Simulation summary

The (112) surface of LaPtSi in I41md was studied in RPBE, where its RPBE-calculated adsorption energy E_ads for CH3 equals 0.38 eV.
cubic Pd3Se4 in #227 was studied in DFT (r2SCAN), where its V/N equals 20.9 Å³/atom.
Within DFT (PBEsol), the (001) surface of tetragonal CaCu3Ga in #107 is found to have a specific surface energy of 1.14 J m-2.
trigonal NaSnP in #156 was studied in r²SCAN+rVV10, where its E_form equals -0.39 eV per atom.
The (001) surface of orthorhombic Nb2SiP2 in #59 (slab: large) was studied in the study of adsorption in BEEF-vdW (on RPBE's structures), where its σ_BEEF-vdW(ΔE_ads(H)) equals 0.07 eV.
monoclinic Na4Cr5O10 in #12 was studied in r²SCAN+U (remark: the magnetic order is undecided), where its largest atomic magnetic moment equals 2.37 μ_B, its saturation magnetization equals 0.00 T and its energy by which FM order is favored over the best competing order equals -6.8 meV per magnetic atom.
Within DFT (r2SCAN), the (0001) surface of NaBC in P-6m2 is found to have a specific surface energy of 0.83 J m-2.
Within r²SCAN+rVV10, cubic In4SbTe3 in #221 is found to have a computed energy band gap of 0.00 eV.
Within r²SCAN+rVV10, YAgTe2 in P-421m is found to have a V/N of 29.3 Å³/atom.
The (01-12) surface of PbZn16Hf15O48 in R3 was studied in DFT (r2SCAN) (remark: may be polar), where its specific surface energy equals 1.42 J m-2.
Within DFT (r2SCAN), the (01-15) surface of rhombohedral Ti2Cu2P3 in #166 is found to have a specific surface energy of 0.66 J m-2.
rhombohedral Sr2InRuO6 in #148 was studied in hybrid DFT (HSE06), where its computed minimum direct band gap equals 2.71 eV.
Within DFT (r2SCAN), Ba2CeOsO6 in Fm-3m is found to have a magnetization M of 0.00 μ_B/atom.
Within DFT (r2SCAN), the (151) surface of orthorhombic MgPd4 in #65 is found to have a specific surface energy of 1.41 J m-2.
rhombohedral Ca2PbZrO6 in #148 was studied in hybrid DFT (HSE06), where its computed minimum direct band gap equals 3.64 eV and its computed Eg (with SOC) equals 3.54 eV.
tetragonal RaAc9Sb6Te3Se in #123 was studied in r²SCAN+rVV10, where its modulus of rigidity equals 29 GPa and its tensile modulus equals 73 GPa.